1. an isolated pair of neutral Hg and Tl atoms, lowest electronic state found, head-on collision, by centre-of-mass energy: scalar-relativistic CCSD(T) (remark: not checked against measurements) distance of closest approach (at 300 eV) 1.072 Å
2. isolated neutral Sc–Hg diatomic system, lowest state identified, atoms colliding head-on, vs. initial relative kinetic energy: scalar-relativistic r2SCAN (remark: not checked against measurements) distance of closest approach (at 1 eV) 2.254 Å, distance of closest approach (at 3 eV) 2.028 Å, distance of closest approach (at 10 eV) 1.727 Å, distance of closest approach (at 30 eV) 1.432 Å, distance of closest approach (at 100 eV) 1.126 Å, distance of closest approach (at 300 eV) 0.876 Å
3. isolated neutral S–Nb diatomic system, lowest state identified, atoms colliding head-on, vs. initial relative kinetic energy: scalar-relativistic LDA (remark: not checked against measurements) distance of closest approach (at 1 eV) 1.595 Å, distance of closest approach (at 3 eV) 1.552 Å, distance of closest approach (at 10 eV) 1.443 Å, distance of closest approach (at 30 eV) 1.268 Å, distance of closest approach (at 100 eV) 1.019 Å, distance of closest approach (at 300 eV) 0.780 Å
4. isolated neutral Cr–Ni diatomic system, lowest state identified, atoms colliding head-on, vs. initial relative kinetic energy: scalar-relativistic ωB97M-V (remark: not checked against measurements) distance of closest approach (at 1000 eV) 0.516 Å, distance of closest approach (at 3000 eV) 0.3596 Å
5. isolated neutral Sr–La diatomic system, lowest state identified, atoms colliding head-on, vs. initial relative kinetic energy: scalar-relativistic LDA (remark: not checked against measurements) distance of closest approach (at 1000 eV) 0.700 Å, distance of closest approach (at 3000 eV) 0.4987 Å
6. isolated neutral In–Pb diatomic system, lowest state identified, atoms colliding head-on, vs. initial relative kinetic energy: scalar-relativistic MP2 (remark: not checked against measurements) distance of closest approach (at 300 eV) 1.034 Å
7. isolated neutral Ne–Kr diatomic system, lowest state identified, atoms colliding head-on, vs. initial relative kinetic energy: scalar-relativistic LDA (remark: the same calculation in r2SCAN missed its lab check on noble gases' repulsion below 80 eV) distance of closest approach (at 1000 eV) 0.4506 Å, distance of closest approach (at 3000 eV) 0.2952 Å
8. an isolated pair of neutral Pt and Hg atoms, lowest electronic state found, head-on collision, by centre-of-mass energy: scalar-relativistic LDA (remark: not checked against measurements; lacks spin-orbit coupling, which matters here) distance of closest approach (at 1 eV) 2.024 Å, distance of closest approach (at 3 eV) 1.930 Å, distance of closest approach (at 10 eV) 1.761 Å, distance of closest approach (at 30 eV) 1.551 Å, distance of closest approach (at 100 eV) 1.287 Å